Simulation summary

Within r²SCAN+rVV10 on r²SCAN geometries, a single interstitial Al atom in a-Al₃O₃N (charge +1, Fermi level at mid-gap, mean over cells' lowest sites) (remark: not checked against measurements; a learned potential made the glass) is found to have a solution energy (against bulk Al) of 0.22 eV and a solution energy (against a free Al atom) of -3.52 eV.